1. B₆O₁₃Zn₄ (space group I4̄3m), Zn-site Cu (CuZn), 1 out of 8: SCAN+rVV10 net spin magnetic moment per cell 1 μB, largest local magnetic moment (spin contribution) 0.700 μB
2. Co₃MoSi₅ (space group P3m1): DFT-r2SCAN electronic DOS in a window of about ±0.2 eV centered on the Fermi energy 0.208 states/eV per atom
3. Mg₅Y (space group R32), neutral antisite Mg on the Y sublattice (MgY), 24-atom simulation cell, Mg-rich chemical potentials: DFT-r2SCAN defect formation enthalpy ΔH_f 0.0 eV
4. (001) AsSU surface (space group P4/nmm), 7.9 Å thick film: HISS (remark: doubtful) work function 4.3 eV
5. Al₂NiRu₄Ti (space group R3̄m), neutral vacancy on the Ru sublattice (VRu) (14-fold site), 32-site supercell, all Δμ = 0 relative to the elemental phases: MS1 (remark: doubtful: it includes the strain energy of another functional's geometry) defect formation enthalpy ΔH_f 2.3 eV
6. NaBaSrO6At (space group F-43m): DFT (LDA) calculated band-gap energy 0.8 eV
7. (010) AuY₂ surface (space group Pnma), 14.7 Å thick film: DFT-HSE06 electronic DOS in a window of about ±0.2 eV centered on the Fermi energy 0.812 states/eV per atom
8. Y3ZrAs4 (space group Cmmm), Zn substituting for As (next to 4 Y and 2 Zr), 1 in 16: DFT-r2SCAN (remark: doubtful: the average over energy may be far from the value at the Fermi level itself, and can even change the other way) electronic DOS in a window of about ±0.4 eV centered on the Fermi energy 0.260 states/eV per atom
9. (001) NZr₂ surface (space group I4₁/amd), 4.8 Å thick film: DFT-r2SCAN electronic DOS in a window of about ±0.2 eV centered on the Fermi energy 0.612 states/eV per atom
10. (010) Ga₅P₂Sb₃ surface (space group Imm2), 10.3 Å thick film: DFT-PBEsol surface energy 0.6 J/m^2
11. HfPtSe₆Zr (space group P3m1), neutral antisite Pt on the Hf sublattice (PtHf), 36-atom simulation cell: r2SCAN+rVV10 mean radial displacement of the defect's first coordination shell (positive outward) -0.097 Å, greatest distance moved by any host atom 0.108 Å
12. (001) CoGa₅Ir₆ surface (space group Immm), 19.1 Å thick film: DFT-PBEsol electronic DOS in a window of about ±0.2 eV centered on the Fermi energy 0.694 states/eV per atom, spin polarisation near the Fermi level -35.13 %, largest local magnetic moment (spin contribution) 1.711 μB
13. (100) AlCu₃Ti₂ surface (space group Cmmm), 8.3 Å thick film: BEEF-vdW net magnetization 0.3 Bohr magnetons per atom
14. BaCaZnAs2 (space group Cmc21), (010) surface, 8.5 Å film: DFT-HSE06 calculated lowest direct band-gap energy E_dir 0.861 eV
15. AuPd₆Sn (space group P6̄m2): mBEEF (remark: doubtful: it includes the strain energy of another functional's geometry) enthalpy of formation -0.3 eV per atom
16. Li₂MnSe₄Zr (space group P2/m), neutral vacancy on the Mn sublattice (VMn), 32-atom simulation cell: DFT-HSE06 (remark: not the ground state) electronic DOS in a window of about ±0.4 eV centered on the Fermi energy 0.113 states/eV per atom, spin polarisation near the Fermi level 96.44 %, net spin magnetic moment per cell 13 μB, largest local magnetic moment (spin contribution) 4.419 μB
17. Cr8Ni (space group C2/m): DFT-r2SCAN (remark: doubtful: the cells may differ in a second way, such as a distortion that only some of them made, so their differences needn't come from the stated change) lattice parameter a 8.888 Å
18. La3Al4Ge2 (space group C2/m), Bi substituting for Ge, 1 in 6: HSEsol electronic DOS in a window of about ±0.4 eV centered on the Fermi energy 0.254 states/eV per atom
19. BiMg₆NSb (space group F4̄3m): DFT (LDA) calculated band-gap energy 0.0 eV
20. (001) InPd surface (space group P2₁3), 5.2 Å thick film: DFT-r2SCAN calculated band-gap energy 0.0 eV [lab value: bulk InPd (B2, Pm-3m): band gap 0 eV (a metal, no gap)]
21. BaIrO₆Sb (space group P312), neutral vacancy on the O sublattice (VO), 27-atom simulation cell: DFT-PBEsol net spin magnetic moment per cell 4 μB, largest local magnetic moment (spin contribution) 0.827 μB
22. (100) In₃Ir surface (space group Pnma), 11.2 Å thick film: HSEsol electronic DOS in a window of about ±0.4 eV centered on the Fermi energy 0.380 states/eV per atom
23. NbPtRhRu (space group Pmmm), neutral vacancy on the Rh sublattice (VRh), 32-site supercell, all Δμ = 0 relative to the elemental phases: DFT-HSE06 (remark: doubtful: it includes the strain energy of another functional's geometry) defect formation enthalpy ΔH_f 3.4 eV
24. F₃HgNa (space group R3c), neutral antisite Na on the Hg sublattice (NaHg), 40-atom simulation cell: r2SCAN+D4 net spin magnetic moment per cell 1 μB, largest local magnetic moment (spin contribution) 0.079 μB
25. InNTi₂ MAX phase, In-site Mg (MgIn), 1 out of 8: SOGGA11 electronic DOS in a window of about ±0.4 eV centered on the Fermi energy 0.577 states/eV per atom
26. (010) Cd₃MgSSe₃ surface (space group Cm), 8.5 Å thick film: TASK calculated lowest direct band-gap energy E_dir 3.293 eV
27. IrAl5 (space group I4/mcm), neutral Ir vacancy, 48-atom cell: DFT-r2SCAN mean radial displacement of the defect's first coordination shell (positive outward) -0.024 Å, greatest distance moved by any host atom 0.190 Å
28. Hf₃InZn₂ (space group P4/mmm): DFT-r2SCAN V/N 19 Å^3/atom
29. (001) Na₄O₅U surface (space group I4/m), 9.2 Å thick film: DFT-PBEsol IP 4.1 eV
30. TaW3S5Te3 (space group Pm), neutral Te vacancy (site 1 of 3), 24-atom cell: DFT-HSE06 electronic DOS in a window of about ±0.4 eV centered on the Fermi energy 0.299 states/eV per atom
31. Cr₂W₃ (space group P4/mmm): r2SCAN+rVV10 electronic DOS in a window of about ±0.2 eV centered on the Fermi energy 0.498 states/eV per atom
32. AuCsTe₂Zn (space group C2/m), Zn-site Ga (GaZn), 1 out of 6: OFR2 calculated largest energy gap near the Fermi level 0.857 eV, calculated HOMO-LUMO energy gap ΔE_HL 0.000 eV